Simulation summary

Within r²SCAN, MgZr5Al3 in P6_3/mcm, #193 is found to have an ε2^inter(3 eV) of 17 and an ε2^inter(5 eV) of 8.5.
Within r²SCAN, Cs2KNpF6 in R-3m, #166 is found to have a me* of 0.51 m_0.
CeHg3Se2F6 in C2/m, #12 was studied in r²SCAN+rVV10, where its number of 5d electrons per cerium atom in filled states equals 1.2, its DOS-weighted average of E − E_VBM over occupied Ce 5d states equals -3.91 eV, its number of 4f electrons per cerium atom in filled states equals 0.8, its DOS-weighted average of E − E_VBM over occupied Ce 4f states equals -2.50 eV, its number of 5d electrons per mercury atom in filled states equals 9.9 and its DOS-weighted average of E − E_VBM over occupied Hg 5d states equals -5.49 eV.
Ba4PtO6 in R-3c, #167 was studied in r²SCAN, where its average Bader charge of Ba equals 1.53 e, its average Bader charge of Pt equals 1.38 e and its average Bader charge of O equals -1.25 e.
Within r²SCAN, IrPt2 in P-3m1, #164 is found to have an ε2^inter(0.5 eV) of 217, an ε2^inter(0.75 eV) of 101, an ε2^inter(1 eV) of 63, an ε2^inter(1.25 eV) of 42, an ε2^inter(1.5 eV) of 34 and an ε2^inter(2 eV) of 22.
CuInSn2 in R3m was studied in r²SCAN, where its average volume per atom equals 24.3 Å³/atom.
Within r²SCAN+rVV10, Cs2PbCl6 in Fm-3m is found to have an EFG Vzz (Cs) of 0.00 ×10²¹ V/m², an EFG Vzz (Pb) of 0.00 ×10²¹ V/m², an EFG Vzz (Cl) of 17.8 ×10²¹ V/m², a ηQ(Cl) of 0.00, an unsigned quadrupole coupling constant (QCC) of Cl of 35.2 MHz and a highest Cl NQR frequency of 17.6 MHz.
Cu3Ti(PO4)4 in Pm was studied in r²SCAN, where its stiffness coefficient c11 equals 56.5 GPa, its stiffness coefficient c12 equals -6.4 GPa, its stiffness coefficient c13 equals 24.7 GPa, its stiffness coefficient c22 equals 272 GPa, its stiffness coefficient c23 equals 1.6 GPa and its stiffness coefficient c33 equals 105 GPa.